Relaxed structures from a DFT study of the reaction Rh(MeCp)(chd)* + O* → Rh(cyclo[CH2CHCHCHCHCH])(MeCp)* + OH* on Rh(211) precovered with 7.9 O per nm²

They can include metastable forms and reference structures, such as a clean host or a free molecule. Learned potentials proposed many of the starting structures, and made any amorphous part.

A slab (O14Rh120), relaxed in rev-vdW-DF2 with the first 60 atoms held:
134
Lattice="13.4753 0 0 -2.6951 13.2031 0 0 0 27.5" pbc="T T F"
Rh 6.738 0 6
Rh -0.27 1.32 6
Rh 6.199 2.641 6
Rh -0.808 3.961 6
Rh 5.66 5.281 6
Rh -1.347 6.601 6
Rh 5.121 7.922 6
Rh -1.887 9.242 6
Rh 4.582 10.562 6
Rh -2.426 11.883 6
Rh 2.156 0.44 6.778
Rh 8.624 1.76 6.778
Rh 1.617 3.081 6.778
Rh 8.085 4.401 6.778
Rh 1.078 5.721 6.778
Rh 7.546 7.042 6.778
Rh 0.539 8.362 6.778
Rh 7.007 9.682 6.778
Rh 0 11.002 6.778
Rh 6.468 12.323 6.778
Rh 11.05 0.88 7.556
Rh 4.043 2.2 7.556
Rh 10.511 3.521 7.556
Rh 3.504 4.841 7.556
Rh 9.972 6.161 7.556
Rh 2.965 7.482 7.556
Rh 9.433 8.802 7.556
Rh 2.426 10.122 7.556
Rh 8.894 11.443 7.556
Rh 1.887 12.763 7.556
Rh 0 0 8.334
Rh 6.468 1.32 8.334
Rh -0.539 2.641 8.334
Rh 5.929 3.961 8.334
Rh -1.078 5.281 8.334
Rh 5.39 6.601 8.334
Rh -1.617 7.922 8.334
Rh 4.851 9.242 8.334
Rh -2.156 10.562 8.334
Rh 4.312 11.883 8.334
Rh 8.894 0.44 9.112
Rh 1.887 1.76 9.112
Rh 8.355 3.081 9.112
Rh 1.347 4.401 9.112
Rh 7.816 5.721 9.112
Rh 0.808 7.042 9.112
Rh 7.277 8.362 9.112
Rh 0.27 9.682 9.112
Rh 6.738 11.002 9.112
Rh -0.269 12.323 9.112
Rh 4.312 0.88 9.89
Rh 10.78 2.2 9.89
Rh 3.773 3.521 9.89
Rh 10.241 4.841 9.89
Rh 3.234 6.161 9.89
Rh 9.702 7.482 9.89
Rh 2.695 8.802 9.89
Rh 9.163 10.122 9.89
Rh 2.156 11.443 9.89
Rh 8.624 12.763 9.89
Rh 6.192 2.631 10.64
Rh 12.651 3.963 10.636
Rh 12.11 6.605 10.646
Rh 5.119 7.913 10.633
Rh 4.576 10.551 10.621
Rh 4.038 13.193 10.63
Rh 13.197 1.322 10.664
Rh 5.648 5.263 10.67
Rh 11.569 9.245 10.658
Rh 11.039 11.88 10.66
Rh 2.131 0.435 11.412
Rh 8.624 1.761 11.389
Rh 1.601 3.084 11.401
Rh 8.057 4.375 11.445
Rh 7.528 7.031 11.392
Rh 0.514 8.372 11.408
Rh 6.997 9.682 11.394
Rh -0.013 11.004 11.431
Rh 6.456 12.317 11.397
Rh 1.048 5.727 11.461
Rh 11.033 0.878 12.206
Rh 4.01 2.193 12.198
Rh 10.504 3.525 12.191
Rh 3.482 4.86 12.157
Rh 9.945 6.157 12.165
Rh 2.968 7.5 12.164
Rh 9.437 8.805 12.202
Rh 2.405 10.128 12.176
Rh 8.885 11.456 12.2
Rh 1.877 12.766 12.181
Rh 13.407 0 13.019
Rh 6.496 1.246 12.954
Rh 12.843 2.671 13.009
Rh 12.34 5.289 12.975
Rh 5.377 6.604 13.019
Rh 11.798 7.906 13.018
Rh 4.857 9.209 12.99
Rh 11.274 10.551 13.03
Rh 4.332 11.818 12.969
Rh 5.937 3.924 13.065
Rh 7.742 5.737 13.681
Rh 7.282 8.358 13.694
Rh 6.692 10.971 13.685
Rh 8.938 0.323 13.751
Rh 8.38 3.122 13.849
Rh 1.275 4.487 13.822
Rh 0.788 7.051 13.824
Rh 1.893 1.841 13.896
Rh -0.204 12.396 13.997
Rh 0.311 9.705 14.118
Rh 3.323 6.248 14.506
Rh 9.6 7.505 14.518
Rh 2.866 8.905 14.53
Rh 9.075 10.03 14.522
Rh 2.37 11.559 14.515
O 0.989 0.279 14.641
Rh 4.509 1.14 14.648
O 7.595 1.42 14.604
Rh 10.795 2.19 14.599
O 0.4 2.937 14.65
Rh 3.738 3.65 14.582
Rh 10.279 4.918 14.564
Rh 8.627 12.735 14.637
O -0.662 8.053 14.683
O -1.2 10.813 14.679
O 5.449 2.892 14.857
O 2.05 7.376 15.441
O 9.518 3.37 15.506
O 2.449 4.715 15.471
O 1.142 12.798 15.491
O 1.691 10.067 15.582
O 11.59 1.006 15.806
O 10.293 6.376 15.807
O 9.183 11.312 15.824
